Simulation summary

r2SCAN on HSE06 geometries predicts that Mg on Ga's site next to a vacancy of N in wurtzite GaN (space group P63mc) (charge +1, spin 1/2, about Cs symmetry, nucleus: Ga with 4 N at 1.93 to 2.00 Å, 6.25 Å from the atom with the most spin) (remark: this charge is never the stable one; rough, as it's sensitive to the k-mesh; the isotropic part lacks core polarization; in a test radical the isotropic part was over 25% off the all-electron value) has an A_iso(⁶⁹Ga) of 28.0 MHz and an axial hyperfine coupling constant b of ⁶⁹Ga (with A∥ = a + 2b) of 1.52 MHz.
r2SCAN on HSE06 geometries gives a pair made of Al on the Ga site and the Ga vacancy (Al_{Ga}–V_{Ga}) in InGaZnO4 (space group P2/m, #10) (Ga and Zn ordered in rows, charge -2, spin 1/2, about Cs symmetry, nucleus: Ga with 4 O at 1.80 to 1.94 Å, 4.09 Å from the atom with the most spin, mean of 2 alike) (remark: the isotropic part lacks core polarization; in a test radical the isotropic part was over 25% off the all-electron value) an A_iso(⁶⁹Ga) of -3.55 MHz and an axial hyperfine coupling constant b of ⁶⁹Ga (with A∥ = a + 2b) of 0.15 MHz.
DD-PBE0 on HSE06 geometries gives Mn on the Ga site (Mn_{Ga}) in monoclinic Ga2O3 (charge +1, spin 3/2, on the Ga site with 6 O at a mean 2.00 Å, about Cs symmetry, nucleus: Ga with 6 O at 1.92 to 2.13 Å, 3.1 Å from the atom with the most spin, mean of 2 alike) (remark: the isotropic part lacks core polarization) an A_iso(⁶⁹Ga) of 11.0 MHz and an axial hyperfine coupling constant b of ⁶⁹Ga (with A∥ = a + 2b) of 0.99 MHz.